Simulation summary

- unsupported 6-cation-layer Hf0.5Zr0.5O2 (001) slab cleaved from the monoclinic P21/c phase, 27 Å² in-plane cell with alternate Hf and Zr layers, 2 O replaced by 2 × 2 F at each of the two surfaces: r²SCAN+rVV10 (remark: not checked against measurements; the k-mesh can miss a band edge) electron affinity (EA) based on the bulk conduction band edge, averaged over the top and bottom surfaces 5.10 eV
- freestanding (001)-oriented HfO2 thin film 6 cation layers thick, cut from the ferroelectric orthorhombic Pca2_1 phase, polar axis ∥ c, 1×2 cell (52 Å²), OH⁻ adsorption on the (+) face and H⁺ adsorption on the (−) face, 2 each per cell: one-shot HSE06 on r²SCAN+rVV10 orbitals and geometries (remark: not checked against measurements; sensitive to the arrangement of H; the k-mesh can miss a band edge) EA (bulk band edge, positive polar face) 1.36 eV, electron affinity from the bulk CBM at the negative polar surface 0.28 eV
- freestanding (011)-oriented ZrO2 thin film 8 cation layers thick, cut from the ferroelectric orthorhombic Pca2_1 phase, P ∥ c, 1 H2O(ads) per face, 38 Å² cell: r²SCAN+rVV10 (remark: not checked against measurements; it may have no barrier to the lower form; sensitive to the arrangement of H; only metastable; the k-mesh can miss a band edge) EA (bulk band edge, positive polar face) 1.54 eV, electron affinity from the bulk CBM at the negative polar surface 3.47 eV